Simulation summary

We ran one-shot HSE06 on r2SCAN+rVV10 orbitals and geometries on an unsupported (-111) nanosheet comprising 6 cationic layers of m-ZrO2 (P21/c) (bare, doped with 2 N for O and 1 O vacancy per 44 Å² cell, dopants in the second cation layer) (remark: the same calculation in r2SCAN+rVV10 missed its lab check; includes a move of the O vacancy to the surface) and found that its seg. energy w.r.t. film centre (negative = favourable) is -0.447 eV per N.